{"compound": "La2CoSi3", "space_group": "P6/mmm", "method": "r²SCAN", "ρλ figure of merit along the worst transport axis [×10⁻¹⁶ Ω m²]": 38.0}
{"compound": "CoLa6Ru2", "space_group": "P2_1/c", "method": "r²SCAN", "ρλ figure of merit along the worst transport axis [×10⁻¹⁶ Ω m²]": 37.8}